DFT-r2SCAN run on monoclinic hafnium oxide (110) surface, 7.2 Å film finished: calculated Eg = 4.51 eV [lab value: bulk HfO2 (monoclinic, P21/c): band gap = 5.8 eV]
DFT-PBEsol run on Zr₂PtPdGa₂ (No. 187) finished: D(E) averaged from about 0.2 eV below to about 0.2 eV above EF = 0.542 states/eV per atom
DFT-PBEsol run on Ir₃Pt₂Pd (No. 2) finished: D(E) averaged from about 0.4 eV below to about 0.4 eV above EF = 1.236 states/eV per atom
DFT-PBEsol run on Zn₅SeTe₄ (010) surface (No. 8), 4.2 Å film finished: calculated Eg = 2.42 eV
MS-PBEl run on Rh₂Au₃Zn₄ (No. 164), neutral Au vacancy (next to 3 Au, 4 Rh and 7 Zn), 36-atom cell finished: D(E) averaged from about 0.4 eV below to about 0.4 eV above EF = 0.276 states/eV per atom
DFT-r2SCAN run on CaScTaIr2, (100) film, about 9 Å thick, with Ru for the outermost Ir finished: D(E) averaged from about 0.2 eV below to about 0.2 eV above EF = 0.727 states/eV per atom
DFT-HSE06 run on K₂Li₃I₅ (No. 12), Mg at the Li position (4-fold site), 1 in 9 finished: lattice parameter a = 15.89 Å, lattice constant b = 4.610 Å, c-axis length = 11.34 Å, average bond length at the dopant site (4 nearest neighbors) = 3.036 Å, atomic volume change ΔΩ/Ω0 = 2.967 %
DFT (LDA) run on Sc₂InAlN₄ (No. 65), Ca at the Sc position, 1 in 8 (remark: doubtful: it includes the strain energy of another functional's geometry) finished: substitution energy = 3.44 eV
DFT-r2SCAN run on Hf₄AlGaS (No. 2) finished: volumetric mass density = 10.63 g/cm^3, average nearest-neighbour interatomic distance = 2.481 Å, lattice parameter a = 5.831 Å, lattice constant b = 6.836 Å, c-axis length = 7.331 Å, average distance between each Ga atom and its closest neighbour = 2.480 Å
SCAN+rVV10 run on BaSrPtO₃ (100) surface (No. 12), 19.4 Å film finished: EA = 1.40 eV
HSE03 run on La₅Pb₃Sb (No. 193) finished: D(E) averaged from about 0.4 eV below to about 0.4 eV above EF = 0.592 states/eV per atom
DFT-HSE06 run on Ca₃Sn (0001) surface (No. 194), 5.6 Å film (remark: doubtful: it includes the strain energy of another functional's geometry) finished: surface energy σ = 0.71 J/m^2
MACE-MPA-0 (machine-learned potential) run on Mn8P2Sb5As (Cm) (remark: doubtful) finished: formation energy = -0.15 eV atom⁻¹
DFT-HSE06 run on NbVO5 (Pnma), P substituting for O (site 4 of 4), 1 in 20 finished: substitution energy = 5.51 eV
DFT-r2SCAN run on Sc₄PdNi₂Zn (101̄0) surface (No. 166), 5.2 Å film finished: vacuum work function = 3.38 eV
DFT-r2SCAN run on CdZn₆Se₃Te₄ (No. 8), Bi at the Te position (site 2 of 4), 1 in 12 finished: lattice parameter a = 7.296 Å, lattice constant b = 4.214 Å, c-axis length = 24.60 Å, average bond length at the dopant site (4 nearest neighbors) = 2.752 Å, atomic volume change ΔΩ/Ω0 = 0.052 %
evGW0@PBEsol run on Ca6SnO8 (Fm-3m) finished: calculated largest spacing between adjacent energy levels near the Fermi level = 5.189 eV, calculated occupied-unoccupied gap = 5.189 eV
HSEsol run on Na₂LiRhH₆ (No. 225) finished: calculated Eg^dir = 4.617 eV
DFT-r2SCAN run on BaScAuS₃ (010) surface (No. 11), 5.9 Å film finished: EA = 3.30 eV
DFT-HSE06 run on GaAl3PAs3 (Amm2), In substituting for Al (next to 4 As), 1 in 18 finished: calculated largest spacing between adjacent energy levels near the Fermi level = 1.931 eV, calculated occupied-unoccupied gap = 1.931 eV
DFT-PBEsol run on K₄ZnP₂ (No. 166) finished: formation energy = -0.38 eV atom⁻¹
BLYP run on In₄Ga₃PAs₆ (No. 1), neutral In vacancy (site 1 of 4), 28-atom cell (remark: doubtful) finished: cell spin magnetic moment = 0.481 μB, largest local spin magnetic moment μ_spin = 0.141 μB
DFT-r2SCAN run on PbSn₄Se₅ (No. 12) finished: average volume per atom = 27.7 Å3/atom
DFT-PBEsol run on Hf₂TiC₂ (No. 12) finished: average volume per atom = 13.7 Å3/atom